DFT results

rVV10 predicts that AuC2N3 in Cmcm, no. 63 (biaxial ε∥ = +1.2%, (001) plane) has an E(ε) − E(0) of 0.460 meV per atom and a direction-averaged in-plane stress σip (positive for tension) of 0.416 GPa.

r²SCAN predicts that Ag4Au2TaNbSe4S4 in Pmm2, no. 25 has an average electron effective mass of 0.41 m₀.

LDA predicts that ordered Mg0.75Cd0.25O in R-3m, no. 166 has a second-order elastic constant C33 of 336.3 GPa, a second-order elastic constant C44 of 98.95 GPa, a ν (Hill average) of 0.235, an isotropic aggregate VP of 7.731 km/s, a transverse elastic wave velocity in the polycrystal of 4.550 km/s and a Debye temperature (elastic) of 696.5 K.

HSE06 predicts that CsAgSnCl6 in P312, no. 149 has a calculated bandgap of 3.3 eV.